Crystal & Space group & Case & Functional & Remark & Result \\
\hline
Zr$_{4}$Se$_{2}$Te$_{3}$S$_{3}$ & #8 & - & LAK & doubtful: it includes the strain energy of another functional's geometry & ΔE$_{f}$ -1.39 eV/atom \\
BaHf$_{3}$N$_{4}$ & #194 & titanium substituting for hafnium (site 2 of 2), 1/18 substitution & DFT-HSE06 & - & energy of substitution 0.62 eV \\